Relaxed structures from a DFT study of these cases:
- cleavage on the (100) plane of CuAu (P4/mmm); L10 structure
- the (100) surface of CuAu (P4/mmm); L10 structure, cut between atomic planes 2.01 Å apart, with Cu and Au outermost on both sides

They can include metastable forms, forms that only their symmetry keeps from distorting, and reference structures, such as a clean host or a free molecule. Many lattices were held, and may come from another functional. Learned potentials proposed many of the starting structures, and made any amorphous part.

A slab (8 Au and 8 Cu atoms), relaxed in r2SCAN with the first 4 atoms held:
16
Lattice="3.5887 0 0 0 4.0229 0 0 0 26.6" pbc="T T F"
Cu 3.588 0 12.285
Au 1.793 2.011 12.285
Au 1.793 0 14.296
Cu 3.588 2.011 14.296
Au 1.79 0.006 6.253
Cu 3.584 2.017 6.352
Cu 3.585 0.005 8.235
Au 1.79 2.017 8.282
Au 1.792 0.002 10.276
Cu 3.586 2.014 10.267
Au 1.794 2.009 16.305
Cu 0.001 4.02 16.314
Cu 0.002 2.006 18.347
Au 1.797 4.017 18.3
Cu 0.003 4.017 20.229
Au 1.797 2.005 20.329
